{"compound": "amorphous InGaZnO₄ (a-InGaZnO₄)", "system": "Zn atom (with a share of the trapped electrons; neighbours O at 2.07, 2.09 and 2.11 Å; nearest metal Zn at 2.79 Å; 1.62 Å from the defect) at an O vacancy (charge 0; the missing O was bonded to 1 In and 3 Zn; nearest metals Zn at 1.6 Å, In at 1.7 Å, Zn at 1.8 Å, Zn at 2.8 Å and Zn at 3.3 Å)", "method": "r2SCAN ΔSCF", "remark": "not checked against measurements; a learned potential made the glass; includes a lasting rearrangement of the glass", "core-level Zn 2p binding-energy shift (relative to its element's mean in the defect-free film) [eV]": 0.30}